Calculated properties

| compound | symmetry | system | theory | remark | ω<sub>max</sub>(Γ) [cm^-1] |
|---|---|---|---|---|---|
| Ti3HfC4 | Cmmm | - | MACE-MPA-0 (machine-learned potential) | without LO-TO splitting | 731 |
| BaBiTe<sub>2</sub>F | C2/m | - | PET-MAD-S 1.6+D3(BJ) (machine-learned potential) | without LO-TO splitting | 261 |
| Hf2CrMoN2 | Amm2 | - | PET-OMat-S (machine-learned potential) | without LO-TO splitting | 590 |
| cesium rubidium gadolinium oxide (CsRb<sub>3</sub>Gd<sub>4</sub>O<sub>8</sub>) | R-3m | - | MACE-MPA-0 (machine-learned potential) | without LO-TO splitting | 457 |
| Ga<sub>2</sub>AlPAs<sub>2</sub> | P3m1 | - | MACE-MPA-0 (machine-learned potential) | without LO-TO splitting | 384 |
| C<sub>2</sub>H<sub>4</sub>N<sub>4</sub> | P2<sub>1</sub>/c | under 1.5 GPa pressure | rVV10 | without LO-TO splitting | 3229 |
| Hf3Ta3In2 | I4mm | - | MACE-MPA-0 (machine-learned potential) | without LO-TO splitting | 134 |
| Sc<sub>2</sub>Co<sub>3</sub>Al intermetallic | P6<sub>3</sub>/mmc | - | HSE06 hybrid DFT | without LO-TO splitting | 412 |
| Rh<sub>3</sub>PtCu<sub>4</sub> intermetallic | P2/m | - | MACE-MPA-0 (machine-learned potential) | without LO-TO splitting | 232 |
| scandium sulfide (Sc<sub>3</sub>S<sub>4</sub>) | Cmmm | - | DFT (PBEsol) | without LO-TO splitting | 347 |
| InGeO<sub>3</sub> | P-31m | - | DFT (PBEsol) | without LO-TO splitting | 739 |
| barium bismuth selenide (Ba<sub>4</sub>Bi<sub>2</sub>Se) | I4/mmm | - | vdW-DF-cx | without LO-TO splitting | 222 |
| MnFe<sub>2</sub>Co intermetallic | I4/mmm | - | DFT (PBEsol) | doubtful; without LO-TO splitting | 263 |
| BaAuSeF | P4/nmm | - | vdW-DF3-opt1 | without LO-TO splitting | 259 |
| HfZr intermetallic | P-6m2 | biaxial ε<sub>∥</sub> = +1%, (0001) plane | SevenNet-l3i5 (machine-learned potential) | without LO-TO splitting | 112 |
| gallium aluminum phosphide (GaAl<sub>2</sub>P<sub>3</sub>) | P3m1 | uniaxially strained by -1.6% along [0001] | MACE-MPA-0 (machine-learned potential) | without LO-TO splitting | 443 |